At the PET-OMat-S (machine-learned potential) level, a neutral La monovacancy (VLa) in La2Pt8P (space group #8) (33-atom simulation cell, with respect to the elemental phases) shows a formation enthalpy of 5.12 eV.